Calculated properties

unsupported (011) nanosheet comprising 5 cationic layers of orthorhombic Pca21-ZrO<sub>2</sub>, polar axis [001], no adsorbates by r2SCAN+rVV10 (remark: not checked against measurements; it may have no barrier to the lower form; only metastable) -> effective coordination number CN_eff for cation plane 1, starting from the surface with positive polarization charge 5.3, effective coordination number CN_eff for cation plane 2, starting from the surface with positive polarization charge 6.7, effective coordination number CN_eff for cation plane 3, starting from the surface with positive polarization charge 6.3, effective coordination number CN_eff for cation plane 4, starting from the surface with positive polarization charge 6.3, effective coordination number CN_eff for cation plane 5, starting from the surface with positive polarization charge 5.3